Simulation summary

| formula | space group | case | method | remark | electron effective mass [electron masses] | measured |
|---|---|---|---|---|---|---|
| TiGe3O8 | #12 | +2% biaxial strain in the (010) plane, other dimensions held | r2SCAN meta-GGA | - | 1.26 | - |
| ZnMgAs2O7 | #5 | C2 order with 33% unlike pairs | PBEsol+D3 | - | 0.34 | - |
| MgGeNP | #156 | +2% uniaxial strain along [11-20] | LAK | - | 0.32 | - |
| Al3GaO6 | #146 | +1.2% biaxial strain in the (0001) plane | r2SCAN meta-GGA | - | 0.38 | - |
| AlIn3Sc3N7 | #8 | +3% biaxial strain in the (001) plane, other dimensions held | DFT (PBE) | - | 0.16 | - |
| 3R-gallium monoselenide | - | -1% biaxial strain in the (0001) plane | PBE+D3(BJ) | - | 0.12 | unstrained GaSe (phase not stated): electron mass = 1.6 m_e (along c) |
| Ga4InBN6 | #8 | - | revPBE | - | 0.20 | - |
| YGa3N4 | Pc | - | GLLB-SC | - | 0.23 | - |
| WMo3Se5Te3 | P3m1 | - | AM05 | doubtful | 0.70 | - |
| AlInO3 | #167 | - | DFT-LDA | - | 0.30 | - |
| Pb3Si3N8 | Pm | - | r2SCAN meta-GGA | - | 0.24 | - |
| cubic PbHfO3 | Pm-3m | - | DFT (PBEsol) | - | 0.26 | - |
| AlInYN3 | #156 | - | LDA (VWN) | - | 0.42 | - |
| chalcopyrite magnesium germanium diarsenide | - | on the lattice of CdGeAs2 | r2SCAN meta-GGA | - | 0.09 | - |
| Cd2Mg3O5 | #71 | +3% biaxial strain in the (001) plane, other dimensions held | DFT (PBE) | - | 0.23 | - |
| Sn2HfBa3O9 | #123 | - | r2SCAN meta-GGA | - | 0.28 | - |
| cadmium hafnate | #12 | - | DFT (PBEsol) | - | 0.40 | - |
| β-salt of tartar | - | +1.5% uniaxial strain along [010] | r2SCAN meta-GGA | - | 0.59 | - |
| ZrHfSe4 | - | nanosheet | DFT (PBE) | doubtful | 0.30 | - |
| lead zirconate titanate 50/50 | #25 | - | DFT (PBE) | doubtful | 1.14 | - |
| manganous chloride | - | nanosheet | DFT (PBE) | - | 1.46 | - |
| WGa3Sc3O12 | #146 | on the lattice of In3Ga3WO12 | optB86b-vdW | doubtful | 3.74 | - |
| LaScO3 | P3m1 | - | DFT (PBE) | - | 1.05 | - |
| CuAsCl4 | #12 | - | DFT-LDA | doubtful: the gap is so narrow that the bands may be inverted | 0.68 | - |